layered hexagonal (held flat) Al0.75Sc0.25N with Hf on 6.25% of the cation sites and compensating vacancies on 2.08% of the cation sites (clamped to the wurtzite phase's (0001) plane at -3% biaxial strain, one quasi-random Al32Sc12Hf3N48 cell) was studied in HSE06 on r²SCAN+rVV10 geometries (remark: not checked against measurements), where its anion-aligned VBM shift from the wurtzite film equals 0.42 eV and its conduction band minimum relative to that of the wurtzite film, aligned at the anions equals -0.16 eV.